Crystal & Symmetry & Case & Theory & Remark & Zero-field splitting D (spin-spin part only) [MHz] & Size of the zero-field splitting E (spin-spin part only) [MHz] \\
\hline
low quartz (silicon(IV) oxide) & - & C_O-Mg_Si, spin-1 center in the 0 charge state, symmetry close to C1 & HSE06 hybrid DFT & such values missed their lab check; the ground state is unsure; not corrected for spin contamination & 24438 & 682 \\
C & Fd-3m & N on C's site next to a vacancy of C, charge -1, spin 1, about C3v symmetry & HSE06 hybrid DFT & such values missed their lab check; not corrected for spin contamination & 3401 & 0.00 \\
rutile GeO2 & P42/mnm & vacancy of Ge, charge 0, spin 1, about Cs symmetry & DD-PBE0 on HSE06 geometries & such values missed their lab check; a lower, rearranged state exists; the state is in doubt; the ground state is unsure; not corrected for spin contamination & 57559 & 379 \\
diamond cubic elemental silicon & Fd-3m, no. 227 & Ge_Si-Vac_Si, defect charge -1, electron spin 3/2, point symmetry close to C_3v & HSE06 hybrid DFT & such values missed their lab check; the ground state is unsure; not corrected for spin contamination; values under 150 MHz may be the supercell's & 110 & 0.00 \\
wurtzite zinc monoxide & P63mc, no. 186 & N_O, spin-1 center in the +1 charge state, symmetry close to C1 & r²SCAN on HSE06 geometries & such values missed their lab check; this charge is never the stable one; not corrected for spin contamination & 23505 & 850 \\
α-aluminum(III) oxide & - & N_i, spin-1 center in the +1 charge state, symmetry close to C1 & r²SCAN on HSE06 geometries & such values missed their lab check; a lower, rearranged state exists; the ground state is unsure; not corrected for spin contamination & 33527 & 189 \\
4H-carborundum & P63mc, no. 186 & Mg_Si-H_i, polytype 4H, defect charge +1, total spin 1, occupying the quasicubic silicon lattice site, point group close to Cs & r²SCAN on HSE06 geometries & such values missed their lab check; not corrected for spin contamination; values under 150 MHz may be the supercell's & 1376 & 131 \\
wurtzite GaN & P63mc & Al on Ga's site next to interstitial N, charge +1, spin 1, about Cs symmetry & HSE06 hybrid DFT & such values missed their lab check; not corrected for spin contamination; values under 150 MHz may be the supercell's & 17937 & 27 \\